Computed values

HSE06 run on C dangling bond (backed by three Si) with added OH near the interface of SiO2 on the polar faces of 4H-SiC, 1.0 Å deep in 4H-SiC, interface 2, C-face (000-1) 4H-SiC/SiO2 (remark: one site in one model; the site was built around H, so may be tight; a lower structure may be missing; not checked against measurements) finished: passivation reaction energy (negative if exothermic) exchanging atoms with O2 molecules and H2 molecules (Fermi level at mid-gap of 4H-SiC) = -2.61 eV, passivation reaction energy (negative if exothermic) from H2O, releasing 1/2 H2 (Fermi level at mid-gap of 4H-SiC) = 0.00 eV
HISS run on W_In with added H near the a-HfO2/a-In3GaZn2O8 interface, 1.3 Å into the a-In3GaZn2O8 from interface 1 (remark: one site in one model; one charge is only metastable; the glass itself may hold the carrier; includes a wider rearrangement of the stack; its depth differs with its charge; the same calculation in HSE06 missed its lab check) finished: transition level above valence band of amorphous In3GaZn2O8 (+3/+2) = 3.87 eV, transition level above valence band of amorphous In3GaZn2O8 (+3/+1) = 3.24 eV
r2SCAN+rVV10 run on bare W(110) slab, reaction Hf(NMe2)4 → C8H23HfN4* + H* (by C-H scission; Hf(NMe2)4 = tetrakis(dimethylamido)hafnium) at a full inhibitor layer of 3-hexyne (bound by hexyne → C6H9* + ½ H2; 3.4 per nm²), less one molecule per cell,, cell footprint 1.48 nm² finished: reacting C-H distance at the transition state = 1.57 Å, reacting H-W distance at the transition state = 1.94 Å, reacting C-W distance at the transition state = 2.55 Å
r2SCAN+rVV10 run on Pt adatom on a free-standing 1H-WSe2 monolayer with a nearest-neighbour Se divacancy in the top layer, adsorption geometry, approach from the underside (remark: this method missed its lab check) finished: height above the sheet's mid-plane = -2.80 Å
r2SCAN + Boltzmann transport run on Al-terminated θ-CuAl2(001) under a thin melt-quenched TiN layer, layer areal density 44 atoms/nm², average of 2 samples, 144 Å² in-plane cell (remark: this method missed its lab check on pure metals; a learned potential made the layer; so thin a layer can crystallize, which makes the result depend on the cell) finished: diffuseness 1 - p of electron scattering (share of drift momentum lost, 0 if specular) = 0.656, added resistivity times thickness per surface of a thick film = 13.04 μΩ cm nm
r2SCAN+rVV10//rev-vdW-DF2 run on cyclo[C(CH2CH3)(SiCl3)CHCHCHCH]* → EtCp* + SiCl3* on Si-terminated NiSi2(111) (remark: the same calculation in rev-vdW-DF2 missed its lab check) finished: activation barrier from the adsorbed reactant = 1.70 eV, energy of the transition state relative to the gas-phase reactant = 0.63 eV
RPBE run on Ti substituting for Si at the coincidence interface of C54 TiSi2(001) with Ta-terminated WC-type TaN(0001), one antisite atom per 1.38 nm², matched at 7:19 surface cells, rotated by 4.2°, TaN strained by -1.2% and -1.8%, with a the shortest axis and c the longest (remark: not checked against measurements; an idealized interface, with no sites tried inside the TaN; the antisite atom relaxes over 1 Å off that site) finished: segregation energy from a substitutional site in bulk TiSi2 (negative if bound) (most stable site) = -0.91 eV
r2SCAN run on diamond cubic Si (Fd-3m), substitutional S dopant (S(Si)), net magnetization 0 μB (q = +2), 1 μB (q = +1) (remark: such barriers missed their lab check, and real ones can be far lower) finished: classical capture barrier from the configuration-coordinate curves (hole capture at charge +1) = 0.33 eV, Marcus capture barrier (hole capture at charge +1) = 0.32 eV
LAK on r2SCAN geometries run on amorphous InGaZnO4, O atom (bonded to 1 In, 1 Ga and 1 Zn at 1.93 to 2.09 Å), defect-free, quenched sample 2 (remark: such values missed their lab check; a learned potential made the glass) finished: quadrupole coupling C_Q of ¹⁷O = 3.14 MHz
r2SCAN+rVV10 run on zinc- and hafnium-codoped wurtzite GaN, with 16.7% and 16.7% of cation sites occupied, respectively, (0001) epitaxial film, 0% biaxial strain, alloy modeled by one Ga32Zn8Hf8N48 SQS finished: mean Bader charge of Ga = 1.65 e, mean Bader charge of Zn = 1.11 e, mean Bader charge of Hf = 2.33 e, mean Bader charge of N = -1.68 e
rev-vdW-DF2 run on Mo(cyclo[CCHCHCHCH])Cp adsorbed on Mo(110) (remark: this method missed its lab check) finished: formation energy (against Mo(s), CH4(g) and H2(g)) = 8.36 eV
HSE06 run on SiO2 on Si0.75Ge0.25(001) strained to Si, Si dangling bond (backed by two Si and one Ge, a model of the Pb1 centre) near the interface, 1.0 Å into the Si0.75Ge0.25 from interface 1 (remark: one site in one model; this method failed its lab check on Si and SiC) finished: effective correlation energy U (charge 0) = 0.91 eV